We ran HSE on TaW₅Mo₄(110) surface [P4/mmm, no. 123] (8.9 Å film) and found that its calculated band gap is 0.0 eV.
We ran r²SCAN on Cd₃Zn₂S₂Te₃(100) surface [Imm2, no. 44] (4.3 Å film) and found that its ionization energy is 5.3 eV.
We ran HSE on the (010) surface of HfMnO4 [P2/c] (10.3 Å film) (remark: not the ground state) and found that its magnetic moment per atom is 0.5 μB per atom.
We ran r²SCAN on neutral Rh on the Ga site (Rh(Ga)) in RhZn₂Ga [P6₃/mmc, no. 194] (32-atom cell) and found that its average outward displacement of the defect's nearest neighbors is -0.147 Å and its maximum atomic displacement in the host lattice is 0.561 Å.
When substitutional Bi on the Zn site (Bi(Zn)) (site 2 of 6) in CdZn₆S₇ [R3m, no. 160] (1 in 18) is calculated with HSE (remark: doubtful: it includes the strain energy of another functional's geometry), the ΔE_sub is 3.3 eV.
We ran SCAN+rVV10 on Sc₃GaAlN₅ [Imm2, no. 44] and found that its calculated band gap is 1.1 eV.
When a sheet of CdSnSCl2 [Cmcm] (2 layers) is calculated with r2SCAN+rVV10, the conduction band minimum below the vacuum level is 3.0 eV.
We ran SevenNet-0 (machine-learned potential) on the neutral Nb vacancy (Vac(Nb)) (site 3 of 3) in Nb₃VN₄ [P3m1, no. 156] (32-atom cell, from the pure elements) and found that its ΔEf is 2.1 eV.
When a 2D form of WMo₄Se₁₀ [Cm, no. 8] (1 layer) is calculated with rVV10, the ionization energy is 5.4 eV.
When CsHgAlF₆ [P312, no. 149] is calculated with HSE, the calculated largest gap near EF is 5.293 eV and the calculated gap between the highest occupied and lowest unoccupied levels is 5.293 eV.
We ran r2SCAN+D3(BJ) on ErSeI [Pmmn, no. 59] (remark: not the ground state) and found that its volume per atom is 35 A^3/atom.
When ThOHCl [R3̄m, no. 166] is calculated with rVV10 (remark: doubtful), the CBM effective mass is 3.69 m_0.